DFT results

Calculations on SrLaAg3 [Cmcm, No. 63] with r²SCAN yield a La quadrupolar coupling magnitude of 2.76 MHz and a frequency of the uppermost La NQR line of 0.545 MHz. With r²SCAN, we obtain for HfGa [Cmcm, No. 63] a Ga quadrupolar coupling magnitude of 10.7 MHz and a frequency of the uppermost Ga NQR line of 5.85 MHz. Calculations on Sr2Ni2In3 [C2/m, No. 12] with r²SCAN yield a Ni quadrupolar coupling magnitude of 7.93 MHz and a frequency of the uppermost Ni NQR line of 4.20 MHz. With r²SCAN, we obtain for CuAu3Ga [P-1] a Ga quadrupolar coupling magnitude of 15.2 MHz and a frequency of the uppermost Ga NQR line of 8.26 MHz. Calculations on CdPtUO6 [P-31c, No. 163] with r²SCAN yield an O quadrupolar coupling magnitude of 6.91 MHz and a frequency of the uppermost O NQR line of 1.98 MHz. With r²SCAN, we obtain for Ta3MoMn2 [P4/mmm] a Mn quadrupolar coupling magnitude of 13.9 MHz and a frequency of the uppermost Mn NQR line of 4.16 MHz. Calculations on BaZr4(AsO4)6 [R-3] with r²SCAN yield an As quadrupolar coupling magnitude of 12.9 MHz and a frequency of the uppermost As NQR line of 6.76 MHz. Calculations on Na2VAs2 [Ibam, No. 72] with r²SCAN yield a V quadrupolar coupling magnitude of 3.74 MHz, a frequency of the uppermost V NQR line of 0.795 MHz, a V_zz at the As nucleus of 15.5 ×10²¹ V/m², a η of the EFG at As of 0.35, an As quadrupolar coupling magnitude of 117 MHz and a frequency of the uppermost As NQR line of 59.6 MHz. Calculations on SrPdSnGe2 [I4mm] with r²SCAN yield a Ge quadrupolar coupling magnitude of 43.8 MHz and a frequency of the uppermost Ge NQR line of 7.27 MHz. With r²SCAN+U, we obtain for BaNd2NiO5 [Immm] a Ni quadrupolar coupling magnitude of 47.2 MHz and a frequency of the uppermost Ni NQR line of 23.6 MHz. With r²SCAN, we obtain for La2ScRh4Ga3 [P-4m2] a Sc quadrupolar coupling magnitude of 12.3 MHz and a frequency of the uppermost Sc NQR line of 2.64 MHz. Calculations on MnPd8Ge2 [Cm, No. 8] with r²SCAN yield a Ge quadrupolar coupling magnitude of 15.6 MHz and a frequency of the uppermost Ge NQR line of 2.43 MHz.